Si-H bond cleavage of cluster Si(GeH3)3-H (SiGe model) by OH⁻(aq) with N(CH3)4⁺(aq), associative mechanism, 3 additional explicit waters, preformed etchant complex at 1 mol/L | ωB97M-V/C-PCM//B3LYP-D4 (remark: this method missed its lab check; the change with temperature is unreliable) | log10 of the Eyring rate per bond in s⁻¹ (80 °C, 1 mol/L of preassociated etchant): -1.3